Calculated properties

[r²SCAN+rVV10//rev-vdW-DF2] the reaction CH3C(CH)C(CH2)CH2* → CH3C(C)C(CH2)CH2* + H* on Ru(10-15) (remark: the same calculation in rev-vdW-DF2 missed its lab check): activation energy from the adsorbed reactant = 0.11 eV